According to HSE, a Si atom (bonded to 4 O at 1.62 to 1.63 Å; 4.4 Å from the defect's centre; 1.1 Å into the amorphous SiO2 from the Si/SiO2 interface at the channel's lower face) at interstitial H (charge -1; 0.6 Å into the amorphous SiO2 from the SiO2/HfO2 interface nearest the channel's lower face) in a stack of HfO₂ on Si(110) with an interfacial SiO₂ layer (remark: one small model of the interface) has a Si IAO charge (ground state) of 1.80 e.
According to HSE, a Si atom (bonded to 2 N at 1.76 to 1.79 Å and 2 Si at 2.32 to 2.52 Å; 1.1 Å from the defect's centre; 2.4 Å into the amorphous Si3N4 from the interface) at an N vacancy (charge -1; 2.2 Å into the amorphous Si3N4 from the interface) in a stack of Si3N4 on Si(111) (remark: one small model of the interface) has a Si IAO charge (ground state) of 0.65 e.
According to HSE, a Si atom (bonded to 4 O at 1.59 to 1.67 Å; 4.8 Å from the defect's centre; 1.3 Å into the amorphous SiO2 from the interface) at interstitial H (charge +1; 2.3 Å into the amorphous SiO2 from the interface) in a stack of a-Al₂O₃ on a-SiO₂ (remark: one small model of the interface; includes a wider rearrangement of the stack) has a Si IAO charge (ground state) of 1.82 e.
At the HSE level, a Si atom (bonded to 2 O at 1.60 to 1.75 Å and 2 N at 1.67 Å; 1.6 Å from the defect's centre; 1.0 Å into the amorphous Si4O5N2 from the interface) at an N vacancy (charge +1; 0.4 Å into the amorphous Si4O5N2 from the interface) in a stack of Si₄O₅N₂ on (001) silicon (remark: one small model of the interface; atoms move off their sites) shows a Si IAO charge (ground state) of 1.64 e.
At the HSE level, a Si atom (bonded to 1 H at 1.65 Å, 3 Si at 2.32 to 2.34 Å and 1 Ge at 2.58 Å; bonded to the added H; 6.6 Å into the Si0.5Ge0.5 from the interface) at interstitial H (charge -1; 7.5 Å into the Si0.5Ge0.5 from the interface) in a stack of pseudomorphic Si₀.₅Ge₀.₅/Si(001) (remark: one small model of the interface) shows a Si IAO charge (ground state) of 0.09 e.
At the HSE level, a Si atom (bonded to 4 O at 1.60 to 1.65 Å; 1.7 Å from the defect's centre; 8.0 Å into the amorphous SiO2 from the other interface) at an O dangling bond (backed by one Si) (charge 0; spin moment 1 μB; 7.4 Å into the amorphous SiO2 from the interface) in a stack of SiO₂ on (001) silicon (model 4) (remark: one small model of the interface; an unsure alignment) shows a Si IAO charge (ground state) of 1.83 e.
At the HSE level, a Si atom (bonded to 3 Si at 2.32 to 2.33 Å; 0.0 Å from the defect's centre; 0.8 Å into the Si0.75Ge0.25 from the interface) at a Si dangling bond (backed by three Si, a centre of the Pb family) (charge 0; spin moment 1 μB; 0.8 Å into the Si0.75Ge0.25 from the interface) in a stack of SiO2 on Si0.75Ge0.25(110) strained to Si (remark: one small model of the interface) shows a Si IAO charge (ground state) of -0.09 e.